r2SCAN+rVV10//rev-vdW-DF2 predicts that the dissociation of adsorbed CH3NH2 into adsorbed CH2NH2 and H on Ru(10-15) (remark: the same calculation in rev-vdW-DF2 missed its lab check) has an E_a from the adsorbed reactant of 0.45 eV and an apparent activation barrier, referenced to the gas-phase reactant of -1.27 eV.